Task: estimate the r2SCAN+rVV10 result for a Fe5Ni(010) slab (Cmmm, no. 65).
Answer: surface energy 2.68 J/m²

Q: What does r²SCAN give for a SrPdAl6(103) slab (P4/mmm, no. 123)?
A: The surface energy is 1.18 J/m².

Task: estimate the RPBE result for a Sn3Se(010) slab (Pmm2, no. 25).
Answer: surface energy 0.15 J/m²

Q: What does r²SCAN give for a Ta2MnFe3(10-13) slab (P6_3/mmc, no. 194)?
A: The surface energy is 2.81 J/m².

Q: What does r2SCAN+rVV10 give for a Pb5Bi3(100) slab (Amm2, no. 38)?
A: The surface energy is 0.41 J/m².

Q: What does r²SCAN give for a BaAl4(101) slab (I4/mmm, no. 139)?
A: The surface energy is 0.89 J/m².

Task: estimate the r²SCAN result for a Ruddlesden-Popper Sr3Fe2O6(001) slab (I4/mmm, no. 139).
Answer: surface energy 0.74 J/m²

Q: What does r2SCAN+rVV10 give for an Au7Hg(211) slab (Fm-3m, no. 225)?
A: The surface energy is 1.18 J/m².

Task: estimate the r2SCAN+rVV10 result for the (131) surface of ZrGe2 (Cmcm).
Answer: surface energy 1.50 J/m²

Task: estimate the r2SCAN+rVV10 result for a CuCd2InSe4(31-3) slab (Cm, no. 8).
Answer: surface energy 0.48 J/m²

Task: estimate the r²SCAN result for the (001) surface of ZrAl2Ge (I4/mmm).
Answer: surface energy 1.27 J/m²

Task: estimate the r2SCAN+rVV10 result for a ZrTi2Ga5(101) slab (I4/mmm, no. 139).
Answer: surface energy 1.76 J/m²

Task: estimate the r2SCAN+rVV10 result for the (01-1) surface of CNSOF5 (P-1).
Answer: surface energy 0.14 J/m²

Q: What does r²SCAN give for a B20 NiSi(201) slab (P2_13, no. 198) (no spin)?
A: The surface energy is 0.94 J/m².

Q: What does r²SCAN give for a V3Zn3N(111) slab (Fd-3m, no. 227)?
A: The surface energy is 1.81 J/m².

Task: estimate the r2SCAN+rVV10 result for a La4Bi2S9(101) slab (Pnma, no. 62).
Answer: surface energy 0.81 J/m²

Q: What does r²SCAN give for the (130) surface of Zn3V2O8 (Cmce)?
A: The surface energy is 0.69 J/m².

Task: estimate the r2SCAN+rVV10 result for a wurtzite CdSe(11-20) slab (P6_3mc, no. 186).
Answer: surface energy 0.44 J/m²

Task: estimate the r²SCAN result for a Cu3Au4In(114) slab (I4/mmm, no. 139).
Answer: surface energy 0.94 J/m²

Q: What does r²SCAN give for a Zr6As2O(310) slab (C2/m, no. 12)?
A: The surface energy is 1.46 J/m².

Task: estimate the r²SCAN result for a Zr6NiAl2(0001) slab (P-62m, no. 189) (no spin).
Answer: surface energy 1.88 J/m²

Q: What does r²SCAN give for the (001) surface of Sc3Se (Cmcm)?
A: The surface energy is 1.17 J/m².

Task: estimate the r²SCAN result for a Sc3Pt7Si4(111) slab (C2/m, no. 12).
Answer: surface energy 1.50 J/m²

Task: estimate the r²SCAN result for a Mg4ZnSe5(100) slab (Cmc2_1, no. 36).
Answer: surface energy 0.43 J/m²

Task: estimate the r²SCAN result for a Sr6Nb2O11(11-1) slab (P1, no. 1).
Answer: surface energy 1.08 J/m²

Q: What does r2SCAN+U+rVV10 give for a CuNi3O4(010) slab (Cmmm, no. 65)?
A: The surface energy is 1.16 J/m².

Q: What does r²SCAN give for an YRh16Pt7(11-2) slab (Cm, no. 8)?
A: The surface energy is 2.27 J/m².

Task: estimate the r²SCAN result for a Mn3FeSi4(10-11) slab (R3, no. 146).
Answer: surface energy 1.83 J/m²

Task: estimate the r²SCAN result for a sodalite-type Ca4Al6O12S(321) slab (I-43m, no. 217) (remark: may be polar).
Answer: surface energy 1.44 J/m²

Task: estimate the r2SCAN+rVV10 result for a CuSi2P3(010) slab (Cc, no. 9).
Answer: surface energy 1.09 J/m²

Q: What does r²SCAN give for a SrPd3Bi2(111) slab (C2/m, no. 12)?
A: The surface energy is 0.77 J/m².

Q: What does r²SCAN give for a Mg16Sn8Ge8SbP31(01-2) slab (P1, no. 1) (remark: may be polar)?
A: The surface energy is 0.89 J/m².